Computed values

Nb2ZrC3 (Immm, no. 71) by r2SCAN, for the best-conducting or the mean polarisation (remark: above a zero of ε1 at 1.88 eV that is too damped to count) => first plasmon energy Ep (best-conducting or mean polarisation) 17.35 eV
Sn3Bi2Te6 (R-3m, no. 166) by HSE06+D3 => Γ_4ph/Γ_total of heat-carrying modes (300 K, BTE, HSE06) 10.8 %, Λ50 at 300 K (phonon BTE, HSE06) 15.0 nm, κL enhancement of the isotopically pure crystal over natural abundance at 300 K in HSE06 0.64 %
ZrHfC (C2/m, no. 12) by Ziman's formula (on r2SCAN's electron-phonon coupling, with PBEsol's spin-orbit correction) => r2SCAN phonon-limited temperature coefficient of resistivity α at 300 K with any correction for spin-orbit coupling 0.400 % per K
TiRh2Si (I4/mmm, no. 139) by r2SCAN, from the Fermi surface => average plasma frequency ωp 3.10 eV
MoCa3O6 (Cmc2_1, no. 36) by DFT (r2SCAN) => formation energy from the elements -2.81 eV atom⁻¹
L21 AlFeCo2 by DFT (r2SCAN) => ΔR between polarizations at 633 nm 0 points, mean imaginary relative permittivity ε″ due to interband transitions in the 800–2500 nm range 3.6, mean absorption cross section per unit volume of a small sphere in water at wavelengths from 700 to 1350 nm 6.7 μm² per μm³, mean absorption cross section per unit volume of a small sphere in water at wavelengths from 400 to 700 nm 11.6 μm² per μm³
(116) Mo4Ta surface (I4/mmm, no. 139) by DFT (r2SCAN) => surface energy σ 3.30 J/m²
ZrHfN (P3m1, no. 156) by Eliashberg theory (on r2SCAN's linear response, with PBEsol's spin-orbit correction) => ξ0 (clean limit, r2SCAN + any SOC correction) 37 nm, product λ⟨ω²⟩ of EPC constant and mean square phonon frequency in r2SCAN, with any SOC correction 572 meV², ω_log (r2SCAN, with any SOC correction) 18.3 meV
SnZrO4 (P2/c, no. 13) by DFT-PBEsol => mass density 6.23 g/cm³, formation energy with respect to competing phases 45 meV/atom
Pb2TiO9As2 (C2/c, no. 15), gap: own by MPB, on r2SCAN => minimum wavelength for anomalous GVD in a waveguide 850 nm
Nb2Ti2C3 (R-3m, no. 166), spin-orbit: if heavy by anisotropic Eliashberg theory in r2SCAN => anisotropic Eliashberg Tc (r2SCAN, with any spin-orbit correction) 0.0 K
Sc3SnN (Pm-3m) by DFT (r2SCAN) => volume 17.6 Å³/atom
Pd5GaP (P4/mmm) by DFT-PBEsol => bulk modulus K 194 GPa
Zn2CdS3 (Cmc2_1, no. 36) by r2SCANh => low-frequency dielectric constant 8.5
Y5AuTe4 (I4/m), temperature: 300, mass of: Au, mass: 127.6 by Boltzmann equation in r2SCAN, with Au's mass set to 127.6 (remark: without scattering by electrons; metallic, and in good metals electrons carry most of the heat; the lattice part leaves out scattering by electrons, so may be too high) => b-axis lattice thermal conductivity at 300 K (BTE, r2SCAN) with the atomic mass of one element changed 7.27 W m⁻¹ K⁻¹, lattice thermal conductivity along the c axis at 300 K (BTE, r2SCAN, one element's mass modified) 12.60 W m⁻¹ K⁻¹
TaTi5N6 (C2/m, no. 12) by DFT (r2SCAN) => calculated electronic band gap 0.00 eV